According to r²SCAN+rVV10, a Cl atom (in Cl5W; bonded to W, and to Si of the surface; one of 2 alike) of reacted WCl6 (split into Cl5W (on Co and Si) and Cl (on Si)) on bare CoSi₂(111) slab whose topmost trilayer is Si–Co–Si (coverage = 0.91/nm2) (remark: other products may be lower) has a bond length Cl-W of 2.57 Å, a bond length Cl-Si (to the surface) of 2.16 Å and a height above the adsorbate-free surface's top heavy atom of 2.1 Å.